First-principles data

a tetragonal BaFeSi3(100) slab (space group I4mm) (6.4 Å film) was studied in PBEsol, where its surface formation energy equals 0.96 J/m^2.